Calculated properties

r²SCAN gives orthorhombic perovskite GdGaO3 a formation enthalpy of -2.94 eV atom⁻¹.
r²SCAN predicts that Ho2Mg3Ni2 [Cmmm, orthorhombic] has a formation enthalpy of -0.29 eV atom⁻¹.
HSE06 gives Na2ZnBr4 [Pnma, orthorhombic] a formation enthalpy of -1.45 eV atom⁻¹.
rev-vdW-DF2 predicts that BiScS3 [R3c, rhombohedral] has a formation enthalpy of -1.19 eV atom⁻¹.
r²SCAN gives Y2CdGe2 [P4/mbm, tetragonal] a formation enthalpy of -0.82 eV atom⁻¹.
r2SCAN+U gives WSi2O6 [C2/c] a formation enthalpy of -2.66 eV atom⁻¹.
r2SCAN+rVV10 predicts that In3Se2 [R-3m] has a formation enthalpy of -0.39 eV atom⁻¹.
r²SCAN gives BiTh2N2 [I4/mmm] a formation enthalpy of -1.72 eV atom⁻¹.
r2SCAN0 predicts that Y7ScO12 [C2/c, monoclinic] has a formation enthalpy of -3.91 eV atom⁻¹.
rev-vdW-DF2 predicts that PbPt2Te3 [P-3m1, trigonal] has a formation enthalpy of -0.37 eV atom⁻¹.
r2SCAN+U gives Ca2NiWO6 [Fm-3m, cubic] a formation enthalpy of -2.52 eV atom⁻¹.
r2SCAN+U gives Sr2Sb2O7 [Imma] a formation enthalpy of -2.43 eV atom⁻¹.